Calculated properties

DFT (r2SCAN) predicts that NaScBi2O6 in #146 (+3% biaxial strain in the (0001) plane) has a calculated Eg of 0.89 eV. hybrid DFT (HSE06) gives NaBaAgSnS4 in #82 (at 3 GPa) a calculated Eg of 2.33 eV.